Calculated properties

r2SCAN+rVV10 predicts that SiMe3(NEt2) adsorbed on hydroxylated monoclinic HfO2(-111), with 2.3 terminal OH and 2.3 bridging OH per nm² (adsorbed as the whole molecule, 0.76 per square nanometre) has a shortest bond from adsorbate H to surface Hf of 2.56 Å, a shortest hydrogen bond (O-H···N, from the surface's H to the acceptor) of 1.95 Å, a largest change in Si-N bond length on adsorption of 0.025 Å, a largest change in C-H bond length on adsorption of 0.015 Å and a largest change in Si-C bond length on adsorption of -0.013 Å.
rev-vdW-DF2 predicts that H(ads) on HfN(100), Hf/N-terminated (remark: the program warned about an electronic state) has a shortest bond from adsorbate H to surface Hf of 1.91 Å.
rev-vdW-DF2 predicts that H₂ adsorbed on the Si-terminated HfSi(210) surface (b < c < a) has a shortest bond from adsorbate H to surface Hf of 2.18 Å and a H-H bond length within the adsorbate of 0.79 Å.